We ran r2SCAN+rVV10 on perovskite BaTiO3 with 1 Zn for Ti and 1 O vacancy in 8 formula units (lowest arrangement found, stress-free, space group Cm) (remark: not checked against measurements) and found that its average Ba bond length is 2.829 Å, its shortest Ba–ligand distance is 2.734 Å, its effective co-ordination number of barium is 11.4, its Δr_max(Ba) from the ideal site is 0.10 Å, its average Ti bond length is 1.949 Å and its shortest Ti–ligand distance is 1.752 Å.
We ran r2SCAN+rVV10 on perovskite BaTiO3 with 1 K for Ba and 1 Nb for Ti in 8 formula units (one quasi-random cell, stress-free, space group Cm) (remark: not checked against measurements) and found that its average Ba bond length is 2.828 Å, its shortest Ba–ligand distance is 2.735 Å, its effective co-ordination number of barium is 11.9, its Δr_max(Ba) from the ideal site is 0.13 Å, its average K bond length is 2.846 Å and its shortest K–ligand distance is 2.790 Å.